B3LYP-D4/C-PCM run on intermediate in the aqueous cleavage of the Ge-Ge bond of GeH(GeH3)2-GeH3 (a cluster model of germanium) by water (helped by H3PO4), 3 further explicit waters, etchant at 1 mol/L, direct path with no adduct; at this point: with the bond broken and a new group on the center finished: germanium–germanium separation along the bond to the leaving group = 4.197 Å, length of the new Ge-O bond = 1.937 Å, ∠(new bond, bond to LG) = 47 deg
B3LYP-D4/C-PCM run on second transition state in the aqueous cleavage of the Ge-Ge bond of Ge(OH)2-Ge on an edge of a ten-atom cage cut from germanium and capped with H, as on a (100) face (a cluster model of germanium) by OH⁻, 3 further explicit waters, etchant at 1 mol/L, associative path; at this point: Ge-Ge breaks finished: germanium–germanium separation along the bond to the leaving group = 3.154 Å, imaginary frequency magnitude = 62 cm⁻¹
B3LYP-D4/C-PCM run on third transition state in the aqueous cleavage of the Ge-Ge bond of GeH(OH)2-GeH3 (a cluster model of germanium) by NH2O⁻, 3 further explicit waters, etchant at 1 mol/L, associative path; at this point: H transfer finished: germanium–germanium separation along the bond to the leaving group = 4.267 Å, imaginary frequency magnitude = 1384 cm⁻¹
B3LYP-D4/C-PCM run on transition state in the aqueous oxidation of the Ge-Ge bond of GeH2(GeH3)-GeH3 (a cluster model of germanium) by H2O2, no further explicit waters, etchant at 1 mol/L, one-step oxidation; at this point: 2 Ge-O bonds form, Ge-Ge breaks, O-O breaks and H transfer (remark: a closed shell was kept, though an open one is lower) finished: germanium–germanium separation along the bond to the leaving group = 2.646 Å, imaginary frequency magnitude = 511 cm⁻¹, length of the forming Ge–O bond = 2.343 Å, attack angle relative to the bond to the leaving group = 56 deg
B3LYP-D4/C-PCM run on third transition state in the aqueous cleavage of the Ge-Ge bond of Ge(GeH3)(OH)2-GeH3 (a cluster model of germanium) by water, 4 further explicit waters, in pure water, associative path; at this point: H transfer finished: germanium–germanium separation along the bond to the leaving group = 4.475 Å, imaginary frequency magnitude = 783 cm⁻¹
B3LYP-D4/C-PCM run on intermediate in the aqueous cleavage of the Ge-Ge bond of Ge(GeH3)3-GeH3 (a cluster model of germanium) by water (helped by H3PO4), 3 further explicit waters, etchant at 1 mol/L, direct path with no adduct; at this point: with the bond broken and a new group on the center finished: germanium–germanium separation along the bond to the leaving group = 4.230 Å, length of the new Ge-O bond = 1.947 Å, ∠(new bond, bond to LG) = 46 deg
B3LYP-D4/C-PCM run on first transition state in the aqueous cleavage of the Ge-Ge bond of Ge(GeH3)(OH)2-GeH3 (a cluster model of germanium) by HF2⁻, 4 further explicit waters, etchant at 1 mol/L, associative path; at this point: Ge-F forms finished: germanium–germanium separation along the bond to the leaving group = 2.449 Å, imaginary frequency magnitude = 62 cm⁻¹, length of the forming Ge–F bond = 2.669 Å, attack angle relative to the bond to the leaving group = 88 deg
B3LYP-D4/C-PCM run on second transition state in the aqueous cleavage of the Ge-Ge bond of Ge(OGeH3)2(GeH3)-GeH3 (a cluster model of germanium under its native oxide) by water, 3 further explicit waters, in pure water, associative path; at this point: Ge-Ge breaks finished: germanium–germanium separation along the bond to the leaving group = 3.282 Å, imaginary frequency magnitude = 64 cm⁻¹
B3LYP-D4/C-PCM run on second transition state in the aqueous cleavage of the Ge-Ge bond of GeH2-Ge on an edge of a ten-atom cage cut from germanium and capped with H, as on a (100) face (a cluster model of germanium) by HF2⁻, 3 further explicit waters, etchant at 1 mol/L, direct path with no adduct; at this point: H transfer finished: germanium–germanium separation along the bond to the leaving group = 3.723 Å, imaginary frequency magnitude = 1156 cm⁻¹